[PBEsol on HSE06 geometries] 2H-AlN, Al-site Be paired with Al-site Ti, charge -1, spin 1/2, about Cs symmetry, nucleus: Ti with 5 N at 1.91 to 2.74 Å, part of the defect and with the most spin (remark: transition-metal guests' couplings missed their lab check; much of the isotropic part may be the PAW potential's error; the orbital term is left out, and may be large): isotropic HFCC of titanium-47 = 29.0 MHz
[dielectric-dependent r²SCAN hybrid on r²SCAN geometries] GaP in F-43m, undissociated screw dislocation, Burgers vector 1/2⟨110⟩, line along ⟨110⟩, core structure: glide set, reconstructed with a double period, dipole array with cores 19 Å apart (remark: the same calculation in r2SCAN missed its lab check; the lowest core is split in two, so its energy depends on the cell): relative core energy ΔE_core (vs the r2SCAN ground-state core) = 0.039 eV/Å
[r²SCAN-D4/SMD//B3LYP-D4] cleavage of the Zr–O bond by H2SO4 in water for the Zr(OH)3-OZr(OH)3 cluster model of ZrO2, pathway with the new ligand coordinating to the metal first, 3 additional explicit waters, preformed etchant complex at 1 mol/L (remark: this method missed its lab check; in ωB97M-V/SMD it lies below a neighboring minimum, so is no barrier from that side; includes the metal's uptake of water; the metal may hold too few waters; forms with a further bridge, which can be much lower, were left out): Gibbs free energy of TS3 (H transfer) relative to the separated reactants at 25 °C = -120.8 kJ/mol
[PBEsol] Gd-doped polar orthorhombic Hf0.5Zr0.5O2 (Pca2₁) with Gd on 6.25% of cation sites and charge-compensating vacancies on 1.56% of O sites, biaxially strained (+2%) (001) film, single Hf15Zr15Gd2O63 SQS, coherent polarization reversal by exchange of the polar and nonpolar spacer layers (remark: not checked against measurements): energy of the switched state referenced to the as-built state, dopants staying on the same sites = 10.6 meV per formula unit, ferroelectric polarization P_s along c, half of the total reversal 2P_s = 41.3 μC/cm²
[r²SCAN+rVV10] m-HfO2(-111), clean surface, etch step F2(g) → F (on 1 Hf) + F (on 2 Hf), with the surface's O-Hf and O-O formed, and Hf-O parted (F2 breaking its F-F bond), 1.31 nm² slab cell (remark: not checked against measurements; other bonds change too): ΔE_rxn (separated reactants → product) = -3.54 eV
[harmonic transition-state theory on RPBE//rev-vdW-DF2] I atom transfer from adsorbed MoOI4 to the Si-terminated Mo5Si3(110) surface, leaving MoOI3*: log10 of the forward rate constant in s⁻¹ at 200 °C = 12.0, log10 of the forward rate constant in s⁻¹ at 300 °C = 12.1, log10 of the forward rate constant in s⁻¹ at 400 °C = 12.1, log10 of the backward rate constant in site⁻¹ s⁻¹ at 300 °C and unit coverages = 1.3, log₁₀ of the surface reaction probability per collision from the gas phase at 300 °C = 0.0
[r²SCAN on r²SCAN+rVV10 geometries] clean (0001) face of Al2O3 in the alpha phase, surface Al atom (bonded to 3 O, and to O of the adsorbate; 0.3 Å above the adsorbate-free surface's top heavy atom; one of 3 alike) beside intact adsorbed Ti(OMe)4, at a coverage of 0.73/nm²: Bader effective charge of aluminum in the ground state = 2.48 e, Q_Bader of Al (final state, incl. core-hole charge) = 2.96 e, full span of initial-state Al 2p3/2 XPS shifts within the set of like atoms (highest − lowest) = 0.08 eV
[r²SCAN+rVV10//rev-vdW-DF2] AlI4* → AlI3* + I*, Al/Cu-terminated θ-CuAl2(101) (remark: the same calculation in rev-vdW-DF2 missed its lab check): activation energy from the adsorbed reactant = 0.14 eV
[r2SCAN] MoP in P-6m2, (0001) surface, WC-type structure, 15.9 Å slab, cut between atomic planes 1.59 Å apart, with P outermost on one side and Mo on the other, reconstructed in a cell of 6.47 × 6.47 Å at 60°, on the side cut with P outermost, for the P atom 0.01 Å below the outermost atom: q_Bader = -0.39 e, minimum P-Mo distance = 2.433 Å
[LAK with a full core hole on r²SCAN geometries] amorphous InGaZnO4 (cooled at 270 K/ps), O atom (neighbours Ga at 1.96 Å (which has 5 O), Zn at 2.09 Å (6 O), In at 2.19 Å (6 O), In at 2.23 Å (6 O)), defect-free, quenched sample 7, 1 eV broadening, energy scale calibrated to ZnO's measured peak (remark: not checked against measurements; a learned potential made the glass): O K-edge XAS peak cross-section (1st of 4 peaks) = 0.94 Mb, absolute height of the 2nd of 4 peaks in the oxygen K-edge absorption spectrum = 0.96 Mb, O K-edge absorption cross section at the 3rd of 4 peaks = 0.67 Mb, peak absorption cross section σ_peak at the oxygen K edge (4th peak out of 4) = 0.31 Mb
[HSE06] interstitial Ag near the interface of amorphous HfO2 on amorphous InGaZn4O7, 3.7 Å into the amorphous InGaZn4O7 from interface 2, bonded to 4 O at charge +5, bonded to 3 O + 3 Zn at charge +1 (remark: one site in one model; includes a wider rearrangement of the stack; involves a charge at which the stack's own anions bond to each other; the defect moves or rebonds away from this site; its depth differs with its charge): thermodynamic charge-state transition energy (+3/+1) measured from the valence band top of amorphous InGaZn4O7 = 1.12 eV, CTL (+3/+1) depth below the a-InGaZn4O7 CBM = 1.36 eV, thermodynamic charge-state transition energy (+3/+1) measured from the valence band top of amorphous HfO2 = 1.14 eV, CTL (+3/+1) depth below the a-HfO2 CBM = 4.41 eV
[transition-state theory on r²SCAN+rVV10] a single V adatom on monolayer 1T-HfS2 (remark: this method missed its lab check on barriers; relaxed in another spin state, of nearly the same energy; may depend on the cell and k-mesh): Γ_hop per path in the easiest direction at 25 °C = 1.5 s⁻¹, Γ_hop per path in the easiest direction at 100 °C = 520 s⁻¹, Γ_hop per path in the easiest direction at 250 °C = 410000 s⁻¹, Γ_hop per path in the easiest direction at 400 °C = 1.7e+07 s⁻¹
[HSE06 ΔSCF on r²SCAN geometries] diamond (C), Be at a substitutional site, charge -2, atom: C with 3 C at 1.51 Å and 1 Be at 1.64 Å, 1.6 Å from the defect (remark: such values missed their lab check; one k-point can split like atoms by about 0.3 eV): binding-energy shift of the C 1s photoemission peak from its position in the defect-free material = -4.31 eV
[LDA] perovskite CaTiO3 with 1 In for Ti and 1 interstitial H in 8 formula units, lowest arrangement found, stress-free, space group P1, pseudocubic axes a ≤ b ≤ c (remark: the same calculation in r2SCAN+rVV10 missed its lab check; the cell is polar, so this may be a frozen ferroelectric's response): soft-mode wavenumber along a = 120 cm^-1, wavenumber of the soft transverse optical phonon polarised along b = 73 cm^-1, soft-mode wavenumber along c = 73 cm^-1, soft-mode fraction of the ionic dielectric constant along a = 0.23, fraction of the b-axis ionic permittivity due to the soft mode = 0.35, soft-mode fraction of the ionic dielectric constant along c = 0.32
[r²SCAN+rVV10] tetragonal (P4mm) KNbO3(001) sandwiched between LaO-terminated LaNiO3(001) electrodes under short-circuit conditions, 17 cation planes thick, ending in NbO2, cubic perovskite LaNiO3 strained to fit the film, started as one domain, polarity named as it started, planes counted from the interface that the polarization points away from (remark: not checked against measurements; the film split into two opposed domains, so its polarization and field are only means): mean net Bader charge on the cations of cation layer 1 = 2.80 e, mean net Bader charge on the cations of cation layer 2 = 0.83 e, mean net Bader charge on the cations of cation layer 3 = 2.85 e, mean net Bader charge on the cations of cation layer 4 = 0.83 e, mean net Bader charge on the cations of cation layer 5 = 2.85 e, mean net Bader charge on the cations of cation layer 6 = 0.83 e
[r²SCAN molecular dynamics] Si0.5Ge0.5(100):OH,H with OH at the Si and H at the Ge of each dimer, alternating sides of the row, recoil ejection of Si(OH) from the surface, kick along the outward normal to the group Si(OH) as a whole, which has 2 Si-Ge and 1 Si-Si bonds to the surface and whose Si lies 2.13 Å below the highest atom, 1.22 nm² cell at 0 K, one trajectory after a recoil of 8.098 eV: potential energy gained by the system at time 103.3 fs = 6.08 eV, potential energy gained by the system at time 128.52 fs = 6.26 eV